Simulation summary

Compound & Space group & Theory & Result \\
\hline
TaIrZn2 & Pmmn & r²SCAN & shortest Zn–Zn distance 2.54 Å; NN Ta–Ir separation 2.57 Å \\
Rb$_3$Ce$_2$AcSe$_6$ & C2/m & r2SCAN+rVV10 & NN Ce–Se separation 3.01 Å; NN Ac–Se separation 3.11 Å; NN Rb–Se separation 3.41 Å \\
Co5Ni & C2/m & r²SCAN & shortest Co–Co distance 2.47 Å; NN Co–Ni separation 2.47 Å \\
Ba$_2$RuPtGa$_6$ & R$\bar{3}$m & r²SCAN & NN Ru–Ga separation 2.43 Å; NN Pt–Ga separation 2.54 Å; NN Ba–Ga separation 3.50 Å \\
In$_3$Te & Pmmn & r2SCAN+rVV10 & shortest In–In distance 3.15 Å; NN In–Te separation 3.16 Å \\
NaAmSe$_2$ & R$\bar{3}$m & r2SCAN+rVV10 & NN Am–Se separation 2.91 Å; NN Na–Se separation 3.03 Å \\
KTl2PrI6 & R3 & r2SCAN+rVV10 & NN Pr–I separation 3.13 Å; NN K–I separation 3.40 Å; NN Tl–I separation 3.44 Å \\
Sr3(AsO4)2 & P21/c & r²SCAN & NN As–O separation 1.68 Å; NN Sr–O separation 2.45 Å \\
ScInSn & Cmcm & r²SCAN & shortest In–In distance 3.00 Å; NN Sc–Sn separation 3.01 Å \\
RbTl$_2$In$_3$Br$_6$ & C2/m & r2SCAN+rVV10 & NN In–Br separation 3.22 Å; NN Tl–Br separation 3.29 Å; NN Rb–Br separation 3.35 Å \\
Hf$_4$InAlC$_2$ & P$\bar{3}$m1 & r²SCAN & NN Hf–C separation 2.25 Å; NN Hf–Al separation 3.00 Å; NN Hf–In separation 3.13 Å \\
CoCrTe6 & R-3 & r²SCAN & NN Co–Te separation 2.55 Å; NN Cr–Te separation 2.76 Å \\
Y$_2$PtAg & Fm$\bar{3}$m & r²SCAN & NN Y–Ag separation 3.07 Å; NN Y–Pt separation 3.07 Å \\
Ag$_2$CuCdCl$_6$ & P1 & r2SCAN+U & NN Cu–Cl separation 2.30 Å; NN Cd–Cl separation 2.51 Å; NN Ag–Cl separation 2.57 Å \\
ZrAu$_3$Zn$_6$ & P2$_1$/m & r²SCAN & NN Au–Zn separation 2.54 Å; shortest Zn–Zn distance 2.58 Å; NN Zr–Au separation 2.83 Å \\
TiNb$_3$V$_8$ & P3m1 & r²SCAN & shortest V–V distance 2.49 Å; NN Nb–V separation 2.88 Å; NN Ti–V separation 2.90 Å \\